First-principles data

Compound  Space group  Case  Method  Mean radial displacement of the defect's first coordination shell (positive outward) [Å]  Largest atomic shift in the host crystal [Å]
BaMo₆Te₈  R3̄, no. 148  neutral molybdenum on the tellurium site (Mo_Te) (3-fold site), 30-atom simulation cell  r²SCAN  0.018  0.122
InGa₂AlAs₄  Pmm2, no. 25  neutral arsenic-site vacancy (V_As) (next to 2 Al and 2 In), 32-atom simulation cell  r²SCAN  -0.192  0.567
AgHg₂I₅  P1, no. 1  neutral iodine-site vacancy (V_I) (site 4 of 5), 32-atom simulation cell  PBEsol  0.386  1.000
Ga₆Te₃Se₂S  Cm, no. 8  neutral selenium-site vacancy (V_Se) (site 2 of 2), 36-atom simulation cell  r²SCAN+D3(BJ)  -0.213  0.587
Au₃GaAl₂  P2₁/m, no. 11  neutral gold on the gallium site (Au_Ga), 24-atom simulation cell  r²SCAN  0.062  0.186
Sc₄HfTiO₁₀  Cm, no. 8  neutral scandium-site vacancy (V_Sc) (site 3 of 4), 48-atom simulation cell  r²SCAN  0.148  0.234
Ti₂Mo₂C₃  R3̄m, no. 166  neutral carbon-site vacancy (V_C) (next to 3 Mo and 3 Ti), 28-atom simulation cell  r²SCAN  0.033  0.063
YScHf₂P₄  P2/m, no. 10  neutral scandium-site vacancy (V_Sc), 32-atom simulation cell  r²SCAN  0.025  0.043
SrMg₃SnN₄  Cm, no. 8  neutral nitrogen-site vacancy (V_N) (site 4 of 4), 27-atom simulation cell  r²SCAN  0.016  0.214
Mg4Au3Ga  P4/mmm  neutral Mg vacancy (8-fold site), 32-atom cell  r²SCAN  -0.154  0.268
Y5Ir4Pd  P4/mmm  neutral Ir vacancy (site 1 of 2), 40-atom cell  r²SCAN  -0.001  0.047
Ca₂AgO₆At  R3, no. 146  neutral silver-site vacancy (V_Ag), 40-atom simulation cell  r²SCAN  0.057  0.288